Fe(SO4)2 (C2/m, #12) | r²SCAN+U+rVV10 | formation energy: -1.29 eV per atom
Cs2AgNiCl6 (I4/mmm, #139) | r²SCAN+U+rVV10 | formation energy: -1.43 eV per atom
CaMgPd2Al2 (P-3m1, #164) | r2SCAN | formation energy: -0.68 eV per atom
LaAg2Zn5 (Immm) | r2SCAN | formation energy: -0.18 eV per atom
Cs3Ag2SrBr9 (P-3m1, #164) | r²SCAN+rVV10 | formation energy: -1.45 eV per atom
Cs2Se4S (P-1, #2) | r²SCAN+rVV10 | formation energy: -0.73 eV per atom
Ti3IrTe8 (R-3m, #166) | r²SCAN+rVV10 | formation energy: -0.65 eV per atom
TiNi9Al2 (P4/mmm, #123) | r2SCAN | formation energy: -0.44 eV per atom
bis(methylammonium) hexafluorosilicate (Pnnm, #58) | r²SCAN+rVV10 | formation energy: -1.31 eV per atom
CrMn2B4 (Immm, #71) | r2SCAN | formation energy: -0.42 eV per atom
Rb2K2IrO4 (C2/m, #12) | r2SCAN | formation energy: -1.37 eV per atom
ScMn3Rh4 (Im-3m, #229) | r2SCAN | formation energy: -0.61 eV per atom